Calculated properties

At the DFT-r2SCAN level, AlCo (Pm-3m, no. 221) (in tension along [111], other stresses relaxed) (remark: run without spin, though a magnetic state lies lower at the highest stress) shows a d(Co–Al) of the most stretched bond at tensile strain ε = 12.5% of 2.747 angstrom, a d(Co–Al) of the most stretched bond at tensile strain ε = 15% of 2.808 angstrom, a d(Co–Al) of the most stretched bond at tensile strain ε = 17.5% of 2.869 angstrom, a d(Co–Al) of the most stretched bond at tensile strain ε = 20% of 2.930 angstrom, a d(Co–Al) of the most stretched bond at tensile strain ε = 22.5% of 2.991 angstrom and a d(Co–Al) of the most stretched bond at tensile strain ε = 25% of 3.052 angstrom.